Formula, Space group, Theory, Remark, Formation energy from the elements [eV per atom]
RaI₄, P1̄, OFR2, doubtful: it includes the strain energy of another functional's geometry, -1.37